Calculated properties

Formula; Symmetry; Functional; Shear modulus [GPa]; Young's modulus [GPa]
ordered Sn0.875Si0.125O2; Immm; r²SCAN; 103; 266
HgPb3; P4/mmm; r²SCAN; 6; 18
double perovskite Sr2MgUO6; -; r2SCAN+rVV10; 59; 152
RbBiCl4; P2/c; r2SCAN+rVV10; 7; 18
Ti3Ge; P42/n; r²SCAN; 69; 174
Zr4RuPd; P4/mmm; r²SCAN; 57; 150
Ti3GaC; Cmcm; r²SCAN; 115; 278
La3MgO; Pm-3m; r2SCAN+rVV10; 35; 88